Simulation summary

[LAK ΔSCF on r2SCAN geometries] TaN(001)/a-HfO₂/TaN(001) MIM structure with 4.8 added oxygen atoms per nm², Ta atom (bonded to 1 O at 2.07 Å, 5 N at 2.16 to 2.33 Å and 1 Ta at 2.84 Å; bonded to the added O; 1.7 Å into the electrode from the electrode's outer plane) at interstitial O (3.2 Å into the electrode from the electrode's outer plane) in a stack (remark: atoms' shifts narrowly missed their lab check; one small model of the interface; the stack has a lower, rebuilt form; includes a wider rearrangement of the stack): core-level Ta 4f binding-energy shift (relative to the same atom without the defect) = -0.79 eV